Computed values

According to r2SCAN, with a core hole, BaTe₃ (P-42₁m) (element: Te) has a mean Te 3d5/2 BE (with core hole) of 572.09 eV and a site-to-site spread in Te 3d5/2 binding energy (max − min) of 1.14 eV. According to r2SCAN, with a core hole, LuPt₂Te₆ (P-3m1) (element: Te) has a mean Te 3d5/2 BE (with core hole) of 572.41 eV and a site-to-site spread in Te 3d5/2 binding energy (max − min) of 1.55 eV.